First-principles data

[r²SCAN] In4Ga3P7 in R3m, No. 160: hole mass (harmonic mean over directions) = 0.208 m_e
[r²SCAN] AgCd2InS4 in I-42m, No. 121, at 1.5 GPa: volume = 24.4 Å³/atom
[PET-OMat-S (machine-learned potential)] Ir4Co in R-3m: shear modulus (Hill average) = 188.1 GPa, Young's modulus (Hill average) = 465.4 GPa, elastic constant C11 = 587.4 GPa, elastic constant C12 = 168.6 GPa, elastic constant C13 = 141.7 GPa, elastic constant C33 = 578.4 GPa
[SevenNet-0 (machine-learned potential)] LaGd3Y4Bi4 in C2/m: shear modulus (Hill average) = 18.10 GPa, Young's modulus (Hill average) = 49.10 GPa, highest zone-centre vibration of the computed cell = 128.9 cm⁻¹, energy of mixing from LaYBi and GdYBi in the I4/mmm structure = 6.034 meV/atom, Poisson's ratio (Hill average) = 0.357, longitudinal speed of sound in a polycrystal = 3.155 km/s
[GGA-PBEsol] ordered MgSe0.5Te0.5 in R-3m, No. 166, at 1 GPa: volume = 22.6 Å³/atom
[GGA-PBEsol] Sr2LuFeO6 in Fm-3m, No. 225 (remark: not the ground state): shear modulus (Hill average) = 76.43 GPa, Young's modulus (Hill average) = 197.6 GPa, elastic constant C11 = 298.5 GPa, elastic constant C12 = 89.10 GPa, elastic constant C44 = 61.79 GPa, largest spin moment on one atom = 2.244 μB
[GGA-PBEsol] Cu2ZnSnSe4 in I-42m, +2% biaxial strain in the (110) plane: energy relative to the unstrained cell = 6.209 meV/atom, mean in-plane stress, positive in tension = 2.189 GPa
[DFT-LDA] CdZnSi2Sb2P2 in C2: volume = 23.3 Å³/atom
[GGA-PBEsol] Ti4ZnPd in Cmmm (remark: without LO-TO splitting): highest zone-center phonon = 305 cm-1
[GGA-PBEsol] alpha′-Ag3In in Pm-3m, +1% uniaxial strain along [111] (remark: doubtful: the k-mesh, or the interpolation on it, may be too coarse): lowest optical phonon at the zone centre (negative if imaginary) = 96.02 cm⁻¹
[PET-OMat-S+D3(BJ) (machine-learned potential)] Al4SiC4 in P6_3mc, No. 186 (remark: without LO-TO splitting): highest zone-center phonon = 877 cm-1
[GGA-PBEsol] MoPt3Al2 in P4/mmm, No. 123, on the lattice of MoRu3Al2: lowest optical phonon at the zone centre (negative if imaginary) = 87.28 cm⁻¹
[GGA-PBEsol] Ti2MoAlC2 in P6_3mc, No. 186: bulk modulus = 194 GPa
[r2SCAN+rVV10] Ge3S5Se in Cm, No. 8, +1% biaxial strain in the (001) plane: longest distance from Se to its first shell of neighbours = 2.521 Å, strain normal to the (001) plane = -0.692 %
[BLYP] BaSrCa2Bi2O in I4mm, No. 107: bulk modulus = 31 GPa
[DSH] CdHgC4N4Se2S2 in C2, No. 5: calculated band gap = 4.86 eV